Calculated properties

Task: estimate the transition-state theory with Eckart tunneling on PBE0-D3(BJ)//ωB97X-D3(BJ) result for the gas-phase reaction of Zn(C2H5)2 with CH3CH(CH3)OH to form Zn(CH3CH(CH3)O)(C2H5) by proton transfer and C2H6 elimination (remark: the same calculation in ωB97M-V missed its lab check on rates).
Answer: log₁₀ of the rate coefficient in cm³ molecule⁻¹ s⁻¹ at 100 °C in the high-pressure limit -22.4, log₁₀ of the rate coefficient in cm³ molecule⁻¹ s⁻¹ at 200 °C in the high-pressure limit -21.1, log₁₀ of the rate coefficient in cm³ molecule⁻¹ s⁻¹ at 300 °C in the high-pressure limit -20.2 and log₁₀ of the rate coefficient in cm³ molecule⁻¹ s⁻¹ at 400 °C in the high-pressure limit -19.6

Task: estimate the r²SCAN+rVV10 on rescaled PBEsol geometries result for a large island, one atomic layer thick, on the (100) facet of Al (Fm-3m) (non-reconstructed, 0 K Wulff shape, step directions considered: [010] and [011]) (remark: this method missed its lab check; not converged with the slab's thickness or the k-mesh).
Answer: island aspect ratio (maximum width/minimum width) 1.30, proportion of the island's total edge length in steps running along [010] 13 % and proportion of the island's total edge length in steps running along [011] 87 %

Task: estimate the B2GP-PLYP-D3(BJ)//ωB97X-D3(BJ) result for InO → In + O (gas phase) (remark: not checked against measurements).
Answer: BDE at 0 K 3.29 eV

Task: estimate the dielectric-dependent range-separated hybrid r²SCAN result for Co substitutional at the Mo site of freestanding single-layer 2H-MoS2 (remark: such values missed their lab check).
Answer: E(0/-1) - E_VBM 1.68 eV, E_CBM - E(0/-1) 1.07 eV, ε(0/-1) − E_vac -4.98 eV, E(-1/-2) - E_VBM 2.63 eV, E_CBM - E(-1/-2) 0.12 eV and ε(-1/-2) − E_vac -4.03 eV

Q: What does RPBE + defect scattering theory give for a Cl-for-Al substitution in Ru2Al3 (I4/mmm) (Al site, Wyckoff 4e) (remark: not checked against measurements)?
A: The average residual resistivity per at.% over crystal directions, dilute limit is 26.6 μΩ cm per at.%.

Q: What does ωB97X-D3(BJ) give for gaseous ScCl2(NEtMe) (name: dichloro(ethylmethylamido)scandium)?
A: The ZPE is 3.083 eV.

Task: estimate the r²SCAN+rVV10 result for the reaction Si-H* + SiMe3(NEt2) → Si-SiMe3* + HNEt2 (ligand exchange on a hydrogen-ended surface) on Si(100)-(2×1) with H-Si-Si-H surface dimers (1.18 nm² slab cell).
Answer: Si-Si bond length of the newly formed bond in the product 2.37 Å

Q: What does a collision-limit estimate on ωB97M-V//PBE0-D3(BJ) give for the gas-phase reaction GaHMe2 → GaMe2 + H (remark: not checked against measurements)?
A: The log10 of an upper bound on the high-pressure rate constant in s⁻¹ at 200 °C is -20.6, the log10 of an upper bound on the high-pressure rate constant in s⁻¹ at 300 °C is -14.1 and the log10 of an upper bound on the high-pressure rate constant in s⁻¹ at 400 °C is -9.5.

Task: estimate the PBE0-D3(BJ) result for the gas-phase reaction YCl2(SMe) → YCl2 + SMe.
Answer: Y-L bond length in the reactant (L = leaving ligand, bound through S) 2.510 Å, total Mayer-Wiberg bond order to the leaving ligand 1.03, relaxed force constant of the cleaved bond, before cleavage 173 N/m, Bader fragment charge of the leaving ligand before dissociation -0.63 e and electronic dissociation energy with fragments kept at their geometries in the reactant 369 kJ/mol

Q: What does r²SCAN+rVV10//rev-vdW-DF2 give for CH3C(CH2)CH3* dissociation to CH3C(CH)CH3* + H* over the hexagonal MoSi2(10-11) surface with Si termination (remark: the same calculation in rev-vdW-DF2 missed its lab check)?
A: The E_a from the adsorbed reactant is 0.78 eV and the transition-state energy relative to the gas-phase reactant is -0.75 eV.

Task: estimate the RPBE result for the Σ3 [1-10] asymmetric tilt grain boundary with boundary planes (552) and (112) in bcc Mo (remark: not checked against measurements).
Answer: W_sep (work of separation) 3.84 J m⁻²

Q: What does RPBE give for the vacancy-mediated Si self-diffusion jump in HfSi2 (Cmcm) (3.4 Å hop, Δr = (0, -0.2, -0.5) in fractional coordinates, Si 4c site (NN Si, 2.58 Å) → Si 4c site (NN Si, 2.39 Å)) (remark: not checked against measurements)?
A: The migration energy E_m is 1.71 eV and the migration energy of the reverse jump, E_m,rev is 1.08 eV.

Task: estimate the HSE06 at r²SCAN's lattice result for a complex of an interstitial N atom and interstitial C in 4H-SiC (4H polytype, charge -1, C1 symmetry, local vibrational mode: the 3rd highest of 7).
Answer: vibrational frequency in the harmonic approximation 1104 cm-1

Q: What does r²SCAN on r²SCAN+rVV10 geometries give for one He atom in bridged organosilica glass (SiCOH) with 25% CH2 and 75% O bridges (simulated as Si32C16O48H32) (min.-energy site, 1 cell, d(center–nearest atom) = 2.79 Å in pristine glass, min. contact d(He···H) = 2.80 Å) (remark: not checked against measurements; the glass is a bond-switching model)?
A: The E_sol (vs. free gas, < 0 if bound) is 0.00 eV.

Task: estimate the r²SCAN molecular dynamics result for the recoil ejection of F from the surface of fluorinated α-Al2O3(0001), with 5.1 terminal F and 5.1 bridging F per nm² (outward normal impulse on an outermost fluorine atom bound to 1 surface aluminum atom, recoil energy 8.106 eV, one trajectory in a 1.37 nm² simulation cell at 0 K).
Answer: elevation of F relative to its starting height at an elapsed time of 6.21 fs 0.53 Å, elevation of F relative to its starting height at an elapsed time of 13.74 fs 1.06 Å, elevation of F relative to its starting height at an elapsed time of 21.71 fs 1.50 Å, elevation of F relative to its starting height at an elapsed time of 34.32 fs 2.03 Å, elevation of F relative to its starting height at an elapsed time of 50.98 fs 2.55 Å and elevation of F relative to its starting height at an elapsed time of 68.98 fs 3.00 Å

Q: What does PBE0-D3(BJ)/SMD//B3LYP-D4 give for F⁻-induced Ge-Ge bond breaking in Ge(GeH3)(OH)2-GeH3 (a germanium cluster model) in water (direct reaction in 1 M etchant without forming an adduct, 3 extra explicit solvent waters) (remark: this method missed its lab check; ωB97M-V's barriers for Ge and SiGe are far above those from measured etch rates)?
A: The activation free energy at 25 °C (largest rise from the reactants or any earlier minimum) is 114.9 kJ/mol and the log10(k_Eyring/s⁻¹) per bond at 25 °C with 1 mol/L etchant is -7.3.